At the vdW-DF3-opt2 level, triclinic Hf₂Zr₂RuRh₃ intermetallic in #1 (remark: doubtful: it includes the strain energy of another functional's geometry) shows an energy relative to the Amm2 ordering with 40% unlike pairs of 25.27 meV/atom.